Task: estimate the r2SCAN+rVV10 result for Ca2GeS4 (space group Pnma).
Answer: formation energy -1.61 eV/atom

Task: estimate the DFT (r2SCAN) result for TiAl3 (space group I4/mmm).
Answer: net magnetic moment 0.00 μB/atom